DFT results

Mg4La4BiAs3O2 (Amm2, no. 38) by HSE => calculated bandgap 0.00 eV
PbCd4S3Se2 (I4mm, no. 107) by HSE => calculated bandgap 0.00 eV
LiMnPO5 (P-1, no. 2) by r²SCAN => calculated bandgap 1.30 eV
MgTiO3 perovskite (Pnma, no. 62) by HSE => calculated bandgap 3.96 eV; vs experimental value: MgTiO3 (R-3): band gap 3.7 eV (298 K)
PtTeSe (P-3m1, no. 164) by HSEsol => calculated bandgap 0.00 eV
Fe4PdPtB4 (P4/m, no. 83), spins ferromagnetic by HISS => calculated bandgap 0.00 eV
MgNiGe2 (Cmcm, no. 63) by PBEsol+DMFT => calculated bandgap 0.00 eV
C5H5FIN (P21/m, no. 11) by HSE06+D3 => calculated bandgap 3.05 eV